Simulation summary

Crystal  System  Functional  Remark  Work function of the unfunctionalized surface [eV]
clean iridium (111) surface  ordered monolayer of the carboxylic acid C12H25NO2 (R-COOH → RCOO* + ½ H2, R = 11-aminoundecyl), 5.24 × 10¹⁴ molecules/cm², 1 per cell  rev-vdW-DF2  not checked against measurements  5.79